Q: What does PBEsol on rescaled r2SCAN geometries give for I bound to the Ti vacancy in cubic TiN in Fm-3m (I next to 6 N and 4 Ti) (remark: not checked against measurements; the small cell strains the interstitial, raising its energy)?
A: The ZPE-uncorrected E_bind(I_i–vacancy) with attraction taken as positive is 5.10 eV and the vacancy trap binding energy for the iodine interstitial (attraction positive, r2SCAN ZPVE included) is 5.11 eV.

Task: estimate the RPBE on rescaled r2SCAN geometries result for I bound to the Al vacancy in tetragonal CuAl2 in I4/mcm (I next to 4 Cu and 11 Al) (remark: not checked against measurements; the small cell strains the interstitial, raising its energy).
Answer: ZPE-uncorrected E_bind(I_i–vacancy) with attraction taken as positive 2.79 eV and vacancy trap binding energy for the iodine interstitial (attraction positive, r2SCAN ZPVE included) 2.79 eV

Task: estimate the RPBE on rescaled r2SCAN geometries result for I trapped at a vacancy of Al in Al3Sc in Pm-3m (I next to 4 Sc and 8 Al) (remark: not checked against measurements; the small cell strains the interstitial, raising its energy).
Answer: ZPE-uncorrected E_bind(I_i–vacancy) with attraction taken as positive 3.66 eV and vacancy trap binding energy for the iodine interstitial (attraction positive, r2SCAN ZPVE included) 3.66 eV